Calculated properties

Task: estimate the PBE0 result for HfSn2GeO8 (No. 12) (in the unit cell of HfTi2GeO8).
Answer: computed band gap 5.5 eV

Task: estimate the DFT (PBEsol) result for Sc2S3 (No. 148) (at 1.5 GPa).
Answer: computed band gap 1.3 eV
In experiments on Sc2S3 (Fddd) at ambient pressure, the band gap is 2.8 eV.